Computed values

r²SCAN+rVV10 gives the reaction Ge-Ge + H2 → Ge-H + H-Ge of one molecule with one Ge-Ge bond in GeSe in non-crystalline form (at one 2.55 Å bond picked as typical, with the attacked Ge bonded to 2 Se and 2 Ge, and the leaving Ge to 3 Se and 1 Ge at angles of 105°, 115° and 132° to the bond) (remark: a learned potential made the glass; includes a lasting rearrangement of the glass) a zero-point correction to the energy of the molecule beside the bond before it reacts (relative to the free gas and the empty glass) of 0.13 eV and a zero-point correction to the reaction energy (from the free gas and the empty glass) of 0.14 eV.
r²SCAN+rVV10 gives the reaction Hf-O + H2S → Hf-SH + H-O of one molecule with one Hf-O bond in HfSiO$_{4}$ in non-crystalline form (at one 2 Å bond picked for a low transition state, with the attacked Hf bonded to 6 O, and the leaving O to 1 Si and 1 Hf at an angle of 164° to the bond) (remark: a learned potential made the glass; other bonds change too) a zero-point correction to the energy of the molecule beside the bond before it reacts (relative to the free gas and the empty glass) of 0.09 eV.